According to r2SCAN+rVV10, the (0001) surface of LiTaTe2 (space group P63/mmc) has a specific surface energy of 0.5 J/m².
According to r2SCAN meta-GGA, FeO (space group C2/m) has a mass density of 6.13 g/cc and a cohesive energy E$_{c}$ of 4.97 eV per atom. As measured, FeO (Fm-3m) has a cohesive energy of 4.83 eV per atom (internal energy at 298 K, from thermochemical data). As measured, FeO (cubic, Fm-3m) has a density of 5700 kg/m³ (298 K).
According to r2SCAN meta-GGA, the niobium nitride Nb$_{18}$N$_{19}$ (space group C2, No. 5) has a G-modulus of 194 GPa and a Young's modulus of 481 GPa.
According to HSE06 hybrid DFT, RbTaI$_{2}$Br$_{4}$ (space group Ama2, No. 40) has a calculated E$_{gap}$ of 1.8 eV.
According to r2SCAN meta-GGA, the nickel beryllium silicide Ni$_{2}$BeSi (space group Fm$\bar{3}$m, No. 225) has a mass density of 6.55 g/cc, an energy relative to competing phases of -26 meV/atom, a cohesive energy E$_{c}$ of 4.96 eV per atom and a total density of states (TDOS) at E$_{F}$ of 0.39 per eV per atom.
At the r2SCAN meta-GGA level, Zr6Al4N3 (space group Cmcm) shows a volume per atom of 16 Å³/atom.
According to r2SCAN meta-GGA, TaO(AsO$_{4}$) (space group Pnma, No. 62) has a mass density of 5.16 g/cc and a cohesive energy E$_{c}$ of 5.76 eV per atom.
According to HSE06 hybrid DFT, Mg$_{2}$Be$_{6}$Te$_{3}$Se$_{5}$ (space group Pm, No. 6) has a calculated lowest direct bandgap of 3.48 eV.